{"compound": "the reaction CH2N* → HCN* + H* on Al/Ru-terminated RuAl(110)", "method": "rev-vdW-DF2", "remark": "not checked against measurements", "ΔE_rxn (species adsorbed separately) [eV]": -0.28}
{"compound": "the reaction SiIN(C(CH3)(NCH3))(CH3)* → SiN(C(CH3)(NCH3))(CH3)* + I* on Co/Si-terminated CoSi2(110)", "method": "optB88-vdW//rev-vdW-DF2", "remark": "the same calculation in rev-vdW-DF2 missed its lab check; the barrier may be too low, as DFT didn't follow the whole path", "activation energy (Ea) relative to the adsorbed reactant state [eV]": 0.36}
{"compound": "Ru", "space_group": "P63/mmc", "system": "F-O pair (F off-centre on a vacant Ru site and interstitial O), 96-site supercell, 3.32 Å apart, sharing no host neighbours, F beside 3 Ru, O beside 4 Ru", "method": "RPBE on rescaled r²SCAN geometries", "remark": "not checked against measurements; may include binding to the vacancy beside F; the interaction reaches far, so further shells and periodic images may matter", "E_bind (> 0 attractive, < 0 repulsive) [eV]": 0.139}
{"compound": "an Al vacancy near the interface of SiO2 on the polar faces of Al0.25Ga0.75N", "system": "5.9 Å into the Al0.25Ga0.75N from interface 1, the metal face, (0001), of Al0.25Ga0.75N against SiO2, at a site bonded to 4 N", "method": "HISS", "remark": "one site in one model; not converged with the cell's size; an unsure charge correction; the same calculation in HSE06 missed its lab check", "effective correlation energy U for defect charge q = -2 [eV]": 0.51}
{"compound": "HI on the (111) face of rhodium precovered by N,N′-dimethylacetamidinate at 2.5 per nm²", "system": "1.57 nm² cell, Me-amd: N,N'-dimethylacetamidinate", "method": "optB88-vdW//rev-vdW-DF2", "remark": "the same calculation in rev-vdW-DF2 missed its lab check on clean surfaces", "adsorption energy (negative values indicate binding) [eV]": -0.77}
{"compound": "additional O atom in a-W2N", "system": "averaged over supercells, half-occupancy condition for the most stable site with an ideal triplet O2 gas", "method": "PBEsol on rescaled r²SCAN geometries", "remark": "not checked against measurements; a site's energy may be too low, if the glass itself settled; a cell of the glass isn't fully settled; a most stable site has a host atom moved to another place, and a lower one may have been missed; the glass itself settled at a site, which makes this unsure; a learned potential made the glass", "base-10 logarithm of the gas pressure in bar at 25 °C": -107.3, "base-10 logarithm of the gas pressure in bar at 100 °C": -83.8, "base-10 logarithm of the gas pressure in bar at 400 °C": -42.4}
{"compound": "monoclinic ZrO2", "system": "Cu_Zr, spin magnetic moments of 0 and 1 μB in charge states -1 and -2, respectively", "method": "DD-r²SCAN", "remark": "the spin is unsure; such values missed their lab check", "Franck–Condon energy EFC in final charge state -1, from the ground-state geometry of initial charge state -2 [eV]": 1.13, "SHR in charge state -1, from the geometry of charge state -2": 23, "effective vibrational quantum ħΩ at charge -1 along the generalized coordinate Q between charge states -1 and -2 [meV]": 44, "Franck–Condon energy EFC in final charge state -2, from the ground-state geometry of initial charge state -1 [eV]": 1.20, "SHR in charge state -2, from the geometry of charge state -1": 26, "effective vibrational quantum ħΩ at charge -2 along the generalized coordinate Q between charge states -1 and -2 [meV]": 41}
{"compound": "Ga2O3 in the amorphous state", "system": "O atom (bonded to 2 Ga; 2.00 Å from the defect) at interstitial H (charge -1; as a hydroxyl; nearest metals Ga at 2.4 Å, Ga at 2.6 Å, Ga at 3.0 Å, Ga at 3.4 Å and Ga at 3.4 Å)", "method": "r²SCAN", "remark": "such values missed their lab check; a learned potential made the glass; metals trap two of the electrons; includes a lasting rearrangement of the glass", "¹⁷O NMR quadrupolar coupling parameter C_Q [MHz]": 4.88, "quadrupolar asymmetry": 0.83}
{"compound": "Cu2O", "space_group": "Pn-3m", "system": "Cl on O's site next to interstitial H, charge 0, C1 symmetry, atom: the defect's H, with 3 Cu as neighbours", "method": "r²SCAN", "remark": "the structure may be metastable in r2SCAN; may depend on the cell's size and k-points", "largest wavenumber from the one-atom partial Hessian (rest of the lattice frozen) [1/cm]": 1549, "Einstein-oscillator wavenumber ν̃_E for one atom vibrating along its second-stiffest axis in an otherwise rigid lattice [1/cm]": 1370, "Einstein-oscillator wavenumber ν̃_E for one atom vibrating along its axis of smallest force constant in an otherwise rigid lattice [1/cm]": 927}
{"compound": "monoclinic HfO2", "space_group": "P21/c", "system": "F on O's site next to La on Hf's site, charge -1, spin 1/2, on the O site with 3 Hf at a mean 2.08 Å, about C1 symmetry, nucleus: Hf with 7 O at 2.05 to 2.23 Å, 3.54 Å from the atom with the most spin", "method": "r²SCAN on HSE06 geometries", "remark": "hardly checked against measurements for such a metal; this charge is never the stable one; the orbital term is left out, and may be large; the isotropic part lacks core polarization", "A_iso(¹⁷⁷Hf) [MHz]": 10.8, "¹⁷⁷Hf dipolar HFC A_dip (A∥ = A_iso + 2A_dip) [MHz]": -0.36}
{"compound": "bixbyite In2O3", "system": "F_i, charge -1, C3 symmetry, local vibrational mode: the highest of 2, mostly of atoms other than the defect's F, 2-fold degenerate", "method": "HSE06 at r²SCAN's lattice", "remark": "its lab check passed, but had no case like this; may lie within the host's longitudinal optical band", "harmonic vibrational frequency (80-site supercell, single k-point) [1/cm]": 671}
{"compound": "α-Al2O3(0001) hydroxylated to 15.3 bridging OH/nm²", "system": "reaction O-H* + (O)2Ta(NtBu)(NEt2)* → (O)3Ta(NtBu)* + HNEt2 (later ligand exchange; following O-H* + Ta(NtBu)(NEt2)3 → O-Ta(NtBu)(NEt2)2* + HNEt2 and then O-H* + O-Ta(NtBu)(NEt2)2* → (O)2Ta(NtBu)(NEt2)* + HNEt2; the grafted Ta is bonded to two O and one OH of the surface), 1.37 nm² supercell", "method": "r²SCAN+rVV10", "vacuum-aligned highest occupied eigenvalue of the slab in the final state without any gas-phase product [eV]": -5.08, "energy of the slab's lowest unoccupied state relative to the vacuum level after reaction and removal of any gas-phase product [eV]": -1.10, "change in outward dipole moment per cell from the pre-reaction to the post-reaction surface (any gaseous product removed) [e Å]": -0.33}
{"compound": "amorphous Si3N4 with 4.3 F and 4.3 NH per nm²", "system": "Cl atom (bonded to Al; one of 3 alike) of intact adsorbed AlCl3, coverage 0.86 per nm²", "method": "r²SCAN ΔSCF on r²SCAN+rVV10 geometries", "remark": "not checked against measurements; one small patch, and a learned potential made the glass; the surface is metastable, as it has a lower form", "Cl 2p3/2 BE shift (reference: Cl attached to Al in AlCl3 vapor) [eV]": -2.72, "initial-state contribution to the chlorine 2p3/2 chemical shift from chlorine bonded to aluminum in AlCl3 vapour [eV]": -1.62, "final-state component ΔE_final of the Cl 2p3/2 shift from Cl bonded to Al in AlCl3 gas [eV]": -1.10}
{"compound": "InGaZnO4 in the amorphous state", "system": "reaction Ga-O + H2O → Ga-OH + H-O of one molecule with one Ga-O bond, at one 2.13 Å bond picked for a low transition state, with the attacked Ga bonded to 5 O, and the leaving O to 2 Zn, 1 In and 1 Ga at angles of 93°, 121° and 129° to the bond", "method": "r²SCAN+rVV10", "remark": "this method missed its lab check on reaction energies; a learned potential made the glass; other bonds change too; the search is unsure in glasses with a metal; the molecule falls apart with no barrier", "reaction energy relative to the gas-phase molecule and the pristine glass (negative = exothermic) [eV]": -0.43}
{"compound": "aqueous cleavage of the Si-O bond of Si-OH at a corner of the cage Si4O6, whose other corners bear H (a cluster model of SiO2) by OH⁻", "system": "extra explicit waters: 3, etchant: 1 M, mechanism: associative, path: alternative to the lowest found", "method": "PBE0-D3(BJ)/SMD//B3LYP-D4", "remark": "this method missed its lab check", "Gibbs free energy barrier at 25 °C (largest rise from the reactants or any preceding minimum) [kJ/mol]": 64.3}
{"compound": "clean rutile SnO2(110)", "system": "ordered monolayer of the amine C18H39N (R-NH2 → RNH2*, R = octadecyl), 4.66 molecules/nm², 2 per cell", "method": "rev-vdW-DF2", "remark": "not checked against measurements; sensitive to the slab's thickness; not every molecule is bonded to the surface", "per-molecule reaction energy ΔEr (from the uncoated surface and gaseous reactant, ΔEr < 0 favorable) [eV]": -2.68, "ΔE_rxn per unit area (vs uncoated surface + gas, negative if exothermic) [eV/nm²]": -12.5}
{"compound": "monoclinic ordered Ga0.125Al0.875N", "space_group": "Cm", "system": "C_N, ordered alloy, Wyckoff position 2a, neighbors: 3 Al + 1 Ga, mean distance 1.91 Å", "method": "r²SCAN with HSE06 band edges", "remark": "a charge may not be stable; this method missed its lab check", "most positive thermodynamically stable charge state [e]": 3}
{"compound": "an extra Mg atom in amorphous Nb2O5", "system": "charge +2, mean over cells", "method": "DD-PBE0 on r²SCAN geometries", "remark": "not checked against measurements; a learned potential made the glass", "migration barrier over 10 Å from the lowest-energy site [eV]": 1.53}
{"compound": "rock-salt MgO", "system": "Au_Mg, charge +2, spin 1/2, about D4h symmetry, nucleus: O with 5 Mg at 2.08 to 2.13 Å and 1 Au at 2.21 Å, 2.21 Å from the atom with the most spin, mean of 2 alike", "method": "HSE", "¹⁷O A-tensor eigenvalue of smallest magnitude [MHz]": -36.3, "¹⁷O A-tensor eigenvalue of intermediate magnitude [MHz]": -36.3, "largest-magnitude principal value of the ¹⁷O hyperfine tensor [MHz]": -157, "A_iso^core(¹⁷O) [MHz]": 33.6}
{"compound": "hexagonal MoP", "space_group": "P-6m2", "system": "C_i, most stable position, C coordination: 3 Mo + 6 P", "method": "r²SCAN", "Bader charge on C [e]": -0.88, "QTAIM atomic basin volume of C [Å³]": 8.4}
{"compound": "aluminum on the zinc site near the interface of a-Al2O3 on a-InGaZn4O7", "system": "interface 2, depth 2.4 Å into a-InGaZn4O7, 4 oxygen neighbors", "method": "HSE", "remark": "one site in one model", "net spin magnetic moment in charge state +1 [μ_B]": 0.00, "nearest-neighbour distance of the Al atom (Al–O), q = +1 [Å]": 1.757, "IAO charge of the Al atom, charge state +1 [e]": 1.13}
{"compound": "interstitial N at the coincidence interface of Al3Sc(111) with N-terminated wurtzite AlN(000-1)", "system": "A = 1.16 nm² per solute, coincidence lattice of 4:13 surface meshes, azimuthal rotation 13.9°, AlN strained by 3.2% and 3.2%", "method": "RPBE", "remark": "the same calculation in r2SCAN missed its lab check; an idealized interface, with no sites tried inside the AlN; the fracture surfaces are metastable; the conductor would break within itself first; includes a transfer of charge that parted faces wouldn't have", "Rice-Wang ΔW_sep per solute, solute retained on the cleaved AlN surface (< 0 embrittling) [eV]": 0.74}
{"compound": "gaseous MoCl4(OSiMe3)", "system": "name: tetrachloro(trimethylsiloxo)molybdenum", "method": "ωB97M-V//ωB97X-D3(BJ)", "remark": "not checked against measurements", "adiabatic electron affinity (EA_a) [eV]": 3.67}
{"compound": "gas-phase ligand-exchange reaction SnCl4 + BBr3 → SnBrCl3 + BBr2Cl", "method": "transition-state theory with Eckart tunneling on ωB97M-V//ωB97X-D3(BJ)", "remark": "not checked against measurements; part of the path wasn't followed, so the barrier may be higher", "log10 k_HPL at 100 °C (k in cm³/molecule/s)": -21.7, "log10 k_HPL at 200 °C (k in cm³/molecule/s)": -20.3, "log10 k_HPL at 300 °C (k in cm³/molecule/s)": -19.3, "log10 k_HPL at 400 °C (k in cm³/molecule/s)": -18.6}